DFT results

According to HSE, CoAs2O6 (P-31m) (temperature: 300) (remark: without scattering by spins) has a lattice thermal conductivity in its best direction at 300 K by the Boltzmann equation in HSE06 of 23.49 W/(m K), a mean lattice thermal conductivity with one isotope of each element at 300 K by the Boltzmann equation in HSE06 of 19.25 W/(m K), a lattice thermal conductivity along a at 300 K by the Boltzmann equation in HSE06 of 23.49 W/(m K), a lattice thermal conductivity along b at 300 K by the Boltzmann equation in HSE06 of 23.49 W/(m K) and a lattice thermal conductivity along c at 300 K by the Boltzmann equation in HSE06 of 10.69 W/(m K). At the HSE level, CaMnPF (P4/nmm) shows a theoretical least direct gap of 1.86 eV.